Simulation summary

We ran r2SCAN on hexagonal Hf5Si3N in P63/mcm and found that its N(EF) including spin-orbit coupling is 0.31 per eV per atom and its spin-orbit-corrected cohesive energy E_coh is 6.53 eV/atom.
We ran r2SCAN on tetragonal CaIn4Ga2 in P4/nbm and found that its orbital-resolved DOS at EF for Ca 3d (eV⁻¹ per Ca atom) is 0.36, its orbital-resolved DOS at EF for In 5s (eV⁻¹ per In atom) is 0.082, its orbital-resolved DOS at EF for In 5p (eV⁻¹ per In atom) is 0.20, its orbital-resolved DOS at EF for Ga 4s (eV⁻¹ per Ga atom) is 0.042 and its orbital-resolved DOS at EF for Ga 4p (eV⁻¹ per Ga atom) is 0.20.
We ran r²SCAN+rVV10 on La4SI5 in C2/m and found that its bulk resistivity times mean free path along the axis where the product is largest is 553 ×10⁻¹⁶ Ω m².
We ran HSE06 on monoclinic BaCa2CdBr8 in P2/m and found that its calculated Eg (direct) is 4.37 eV and its calculated Eg^SOC is 4.28 eV.